Calculated properties

HfTiSi(001) surface (P4/nmm), 14.5-Å-thick slab by PET-OMat-S (machine-learned potential) → E_surf 1.7 J m-2
TaSn3S7Se (P3m1), Nb_Ta defect, 1 out of 4 by rev-vdW-DF2 (remark: doubtful: it includes the strain energy of another functional's geometry) → substitution energy -0.1 eV
ScMnFe2C (P4/mmm), B_C defect, 1 out of 8 by HSE → electronic density of states near the Fermi level (within about 0.4 eV) 0.337 states/eV per atom, electron spin polarization in an energy window around E_F -31.39 %, cell spin magnetic moment 37.35 μB, largest local spin magnetic moment μ_spin 3.645 μB
CuGeNO(010) surface (Pmc21), 6.7-Å-thick slab by r²SCAN → EA 4.5 eV
Ni3AsS, thin (010)-oriented layer, about 13 Å thick, orientation given in the ordered crystal's axes, with tellurium in place of the outermost sulfur by HSE → vacuum work function 4.5 eV
Ti2CoPd(110) surface (P4/mmm), 9.9-Å-thick slab by r²SCAN (remark: doubtful) → E_surf 1.9 J m-2
W2NCl8 (P-1), O_N defect, 1 out of 4 by BEEF-vdW → electronic density of states near the Fermi level (within about 0.4 eV) 0.630 states/eV per atom
KCN (Pmmn), (001) surface, 10.5 Å film by r²SCAN → ionization potential 6.7 eV
Hf5MoSi4 (P4/m) by vdW-DF-C09 → electronic density of states near the Fermi level (within about 0.4 eV) 0.467 states/eV per atom
Pd2Au3Sn2 (C2/m) by GGA-PBEsol → cell volume per atom 18 Å^3/atom
Ga3As2N (Cmc21) by GGA-PBEsol → polycrystalline transverse sound velocity 3.100 km/s, θ_D from elastic constants 391.0 K
FeRhCo2 (I-4m2) by SOGGA → electronic density of states near the Fermi level (within about 0.4 eV) 1.385 states/eV per atom, electron spin polarization in an energy window around E_F -25.98 %, largest local spin magnetic moment μ_spin 2.707 μB
Ba2AlNbO6 (P4/mmm), neutral Nb vacancy, 40-atom cell, from the pure elements by r²SCAN → formation energy E_f 15.3 eV
Pb5S3Te2 (R-3m), (010) surface, 6.5 Å film by r²SCAN → ionization potential 4.4 eV
Zr2TiO6(101) surface (P42/mnm), 8.5-Å-thick slab by GGA-PBEsol → ionization potential 7.8 eV
MnNi2Zn(110) surface (Fm-3m), 4.0-Å-thick slab by r²SCAN → vacuum work function 4.2 eV